Simulation summary

We ran LAK ΔSCF on r2SCAN geometries on a-InGaZnO$_4$ cooled at a rate of 270 × 10¹² K/s (defect-free, melt-quenched sample 6) (remark: such values missed their lab check; a learned potential made the glass) and found that its change in the mean binding-energy difference O 1s less In 3d (relative to crystalline In2O3) is 0.20 eV, its change in the mean binding-energy difference O 1s less Ga 2p (relative to crystalline β-Ga2O3) is -0.35 eV and its change in the mean binding-energy difference O 1s less Zn 2p (relative to crystalline ZnO) is -0.28 eV.